DFT results

* (111) facet of BaF2, top Ba atom (originally bonded to 7 F) carrying 1 CH3 (the surface has 1 F fewer), 1.48 nm² surface cell: r²SCAN+rVV10 Bader charge of the Ba atom 1.69 e, total Bader charge of the ligands -0.79 e, outward displacement of the Ba atom 0.00 Å, length of the Ba atom's shortest bond to the surface 2.63 Å, number of the Ba atom's remaining bonds to the surface 6
* zinc-blende GeSi, barium substituting for silicon: r2SCAN meta-GGA Bader charge of the Ba atom (defect charge 0) 1.11 e, Bader charge of the Ba atom (defect charge -1) 1.14 e, Bader charge of the Ba atom (defect charge -2) 1.15 e
* 2H-Se2W, barium substituting for tungsten: r²SCAN+rVV10 Bader charge of the Ba atom (defect charge +1) 1.15 e, Bader charge of the Ba atom (defect charge -1) 1.10 e
* wurtzite AlN (P6_3mc, No. 186), barium substituting for aluminum: r2SCAN meta-GGA (remark: this charge state isn't settled) Bader charge of the Ba atom (defect charge +3) 1.44 e
* 2H-S2W, barium substituting for tungsten: r²SCAN+rVV10 Bader charge of the Ba atom (defect charge +1) 1.22 e, Bader charge of the Ba atom (defect charge -1) 1.15 e
* rutile TiO2 (P42/mnm), Ba on Ti's site: r2SCAN meta-GGA Bader charge of the Ba atom (defect charge 0) 1.58 e, Bader charge of the Ba atom (defect charge -2) 1.55 e
* alpha-N4Si3 (P31c, No. 159), barium substituting for silicon, 6c Wyckoff site, 4 N neighbors, mean distance 1.74 Å: r2SCAN meta-GGA Bader charge of the Ba atom (defect charge 0) 1.43 e, Bader charge of the Ba atom (defect charge -2) 1.41 e